DFT results

V2Ir9Cu [P4/mmm], neutral Ir vacancy (site 4 of 4), 48-atom cell
functional: PBEsol
DOS within ~0.4 eV of EF: 0.803 states/eV per atom

hexagonal YScPt4Al2 [#187], neutral vacancy on the Pt sublattice (next to 3 Al, 4 Pt, 3 Sc and 1 Y), 32-atom supercell, referenced to the pure elements
functional: PBEsol
defect formation energy: 2.46 eV

orthorhombic HfRuSi [#62], (010) facet, thickness t = 6.1 Å
functional: vdW-DF-cx
workfunction: 4.56 eV

tetragonal Ta2Rh2In [#139]
functional: PBEsol
remark: without LO-TO splitting
highest optical phonon frequency at Γ: 201 cm-1

orthorhombic Hf3Ti2C2N3 [#44], neutral vacancy on the C sublattice (next to 2 Hf and 4 Ti), 50-atom supercell
functional: r2SCAN
DOS within ~0.4 eV of EF: 0.295 states/eV per atom

monoclinic InGa5Se5S [#8]
functional: HSE06+D3(BJ)
calculated band gap Eg: 1.79 eV

rhombohedral Pd3Au3Ag3In4Sn2 [#146]
functional: r2SCAN
DOS within ~0.4 eV of EF: 0.309 states/eV per atom

tetragonal Ba3GaO5 [#140], N substituting for O (14-fold site), 1 out of 20
functional: SevenNet-0 (machine-learned potential)
substitutional energy: 4.64 eV

tetragonal SrRh2Sn2 [#139], (100) facet, thickness t = 8.8 Å
functional: r2SCAN
DOS within ~0.2 eV of EF: 0.483 states/eV per atom

monoclinic K2MgZrSe2S2 [#10]
functional: PBEsol
volume: 24.1 Å3/atom

Sc2IrAg [Fm-3m], neutral Ag-on-Sc antisite, 32-atom cell, from the pure elements
functional: HSE06
remark: doubtful: it includes the strain energy of another functional's geometry
defect formation energy: 1.80 eV

triclinic Ag3Br2Cl2 [#2]
functional: MACE-MPA-0 (machine-learned potential)
volume: 27.0 Å3/atom